optPBE-vdW run on Ba2LaAcO4I2 in Amm2 (remark: doubtful) finished: harmonic mean of the directional hole effective masses = 2.233 m0
PET-MAD-S 1.6 (machine-learned potential) run on La₄BBrCl₄ in #12 finished: bulk modulus = 23 GPa
r²SCAN+D3(BJ) run on Nb₃VTe₈ in #166, free-standing 2D crystal, 2-layer slab (remark: not the ground state) finished: N(E) within ~0.2 eV of E_F = 0.329 states/eV per atom, spin polarization ratio near the Fermi energy = 14.93 %, largest local magnetic moment (spin contribution) = 2.010 μ_B
PET-MAD-S 1.6 (machine-learned potential) run on Ag₅AuSn₄Sb₄ in #2 finished: Debye temperature (elastic) = 158.4 K